DFT results

formula	symmetry	method	result
CsRaBiTeO<sub>6</sub>	R-3m, #166	GGA-PBEsol	B<sub>0</sub> 117 GPa
Ca<sub>2</sub>Ag<sub>4</sub>Sn<sub>3</sub>GeCl<sub>16</sub>	P1, #1	r2SCAN+rVV10	ρ<sub>calc</sub> 3.62 g cm⁻³; E<sub>compound</sub> − E<sub>competing</sub> phases 62 meV/atom; E<sub>coh</sub> 3.35 eV per atom